First-principles data

According to r²SCAN+D3(BJ), a sheet of BiNO4 (Aem2) (2 layers) has an ionization potential (IP) of 8.55 eV.
At the r2SCAN meta-GGA level, a neutral Li interstitial in Ca5As4P4 (C2/m) (26-atom cell) shows a displacement d$_{max}$ of the most displaced host atom of 0.423 Å.
According to r²SCAN+SOC, the (11-20) face of BaLa$_2$Pt (#166) (film thickness 6.3 Å) has a surface formation energy of 0.69 J/m2.
According to r2SCAN meta-GGA, the (100) surface of Sc4GeS3 (I4/mmm) (10.5 Å film) (remark: doubtful) has a workfunction of 3.17 eV.